Calculated properties

Calculations on trigonal Ge₂SbScTe₅ (space group P3m1, no. 156) with rev-vdW-DF2 yield a density of 6.018 g/cm^3, an average distance from each atom to its closest neighbor of 2.932 Å, a lattice constant a of 4.215 Å, a length of lattice vector c of 17.04 Å and a mean distance between the scandium site and the 6 closest atoms of 2.951 Å.